First-principles data

Formula  Symmetry  Theory  Permittivity at 633 nm (ε1)  Permittivity at 633 nm (ε2)
Cu2Au2Zn3  R-3m, rhombohedral  r2SCAN meta-GGA  -15  5.7